Mo4SiP3 (P-6m2, no. 187) by DFT (r2SCAN) → ΔEf -0.6 eV/atom
Y3Ir2 (R-3) by DFT (r2SCAN) → ΔEf -0.8 eV/atom
hexagonal Fe3Sn by DFT-PBE → ΔEf 0.0 eV/atom
Li2CuAsO4 (Pmn2_1, no. 31) by DFT (r2SCAN) → ΔEf -1.6 eV/atom